Simulation summary

harmonic transition-state theory on RPBE//rev-vdW-DF2 run on Al–Cp bond cleavage in adsorbed Al(CH₃CH(CH₂)CH₃)(Cp) that leaves both Al(CH₃CH(CH₂)CH₃) and Cp bound to Al/Ru-terminated RuAl(110) (remark: an adsorbate's ring lies on the surface, and has nearly left its metal) finished: log10 of the forward rate coefficient in s⁻¹ at 200 °C = 12.3, log10 of the forward rate coefficient in s⁻¹ at 300 °C = 12.5, log10 of the forward rate coefficient in s⁻¹ at 400 °C = 12.6
harmonic transition-state theory on r2SCAN+rVV10//rev-vdW-DF2 run on reaction Hf(CH3)(Cp)* → Hf(CH3)* + (Cp)* on Si-terminated HfSi(210) (axes b < c < a) (remark: the same calculation in rev-vdW-DF2 missed its lab check on barriers; the saddle has no imaginary mode on a rigid slab; the barrier may be too low, as DFT didn't follow the whole path; a much lower path may exist; DFT didn't follow the whole path) finished: log10 of the forward rate coefficient in s⁻¹ at 200 °C = -15.2, log10 of the forward rate coefficient in s⁻¹ at 300 °C = -10.4, log10 of the forward rate coefficient in s⁻¹ at 400 °C = -7.0, 300 °C reverse rate constant per site at unit coverages, log10(k/s⁻¹) = 4.8